Computed values

When Zn2AgMn3 [Cmmm, no. 65] is calculated with r²SCAN, the magnetic moment per atom is 1.95 μB per atom.

We ran rSCAN on Cu3Co [P-6m2, no. 187] and found that its magnetic moment per atom is 0.46 μB per atom.

When NiPtFe6 [P4/mmm, no. 123] (under biaxial strain of -2.25% in the (110) plane) is calculated with GGA-PBEsol, the magnetic moment per atom is 2.11 μB per atom.

We ran PBE+U on Ni5Mn2Ca2F18 [P-1, no. 2] and found that its magnetic moment per atom is 0.15 μB per atom.

When ZrVSe4 [Pc] (+0.8% biaxial strain in the (001) plane) is calculated with GGA-PBEsol, the magnetic moment per atom is 0.17 μB per atom.

When NiCo4Fe [P3m1, no. 156] is calculated with optB88-vdW, the magnetic moment per atom is 1.56 μB per atom.

When YMn2O4 [C2/c] is calculated with PBE+U (remark: not the ground state), the magnetic moment per atom is 1.29 μB per atom.

When CrV3O6 [R3] is calculated with GGA-PBE, the magnetic moment per atom is 0.14 μB per atom.

In experiments on Ni3Fe (Cu3Au type, Pm-3m), the saturation moment per atom is 1.2 μB (0 K, ordered state). We ran GGA-PBE on Ni3Fe [Pmmn] and found that its magnetic moment per atom is 1.18 μB per atom.

When a 2D sheet of VS2 is calculated with r²SCAN, the magnetic moment per atom is 0.33 μB per atom.

When Cr2YKO6 [P4/mmm, no. 123] is calculated with GGA-PBE, the magnetic moment per atom is 0.40 μB per atom.

When RhRu [Cmmm, no. 65] (constrained to the RuAg lattice) is calculated with GGA-PBEsol (remark: doubtful), the magnetic moment per atom is 0.23 μB per atom.

When CoTlLa4O8 [Cmmm, no. 65] is calculated with PBE+U, the magnetic moment per atom is 0.16 μB per atom.

In experiments on PtCo (tetragonal, P4/mmm), the saturation moment per atom is 1.18 μB (low temperature). When L11 PtCo is calculated with GGA-PBE, the magnetic moment per atom is 1.05 μB per atom.

We ran GGA-PBE on Co4CdMgO6 [P3m1, no. 156] and found that its magnetic moment per atom is 1.00 μB per atom.

When VMgNa2F8 [I-4, no. 82] is calculated with PBE+U, the magnetic moment per atom is 0.08 μB per atom.

When Cu2CdSnO4 [P-3m1] (at 10 GPa) is calculated with GGA-PBEsol, the magnetic moment per atom is 0.06 μB per atom.

When Rh4FeCa2C4 [Fmmm, no. 69] is calculated with GGA-PBE, the magnetic moment per atom is 0.04 μB per atom.

We ran GGA-PBE on PtCr3SeTe3 [P3m1, no. 156] and found that its magnetic moment per atom is 1.21 μB per atom.

We ran r²SCAN on Fe6ScGe6 [P6/mmm, no. 191] (FM ordering) and found that its magnetic moment per atom is 1.03 μB per atom.

When ReW3S8 [P-6m2, no. 187] (pressurized to 0.5 GPa) is calculated with PBE+D3(BJ), the magnetic moment per atom is 0.03 μB per atom.

We ran rVV10 on MoTi2Se6 [C2/m] (on the lattice of MoSn2Se6) and found that its magnetic moment per atom is 0.23 μB per atom.

We ran GGA-PBE on Fe2Sr2OS2F2 [I4/mmm, no. 139] (under uniaxial strain of +2% in the [100] direction, other dimensions fixed) and found that its magnetic moment per atom is 0.88 μB per atom.

When ReMoTe4 [P-6m2, no. 187] is calculated with DFT-LDA, the magnetic moment per atom is 0.00 μB per atom.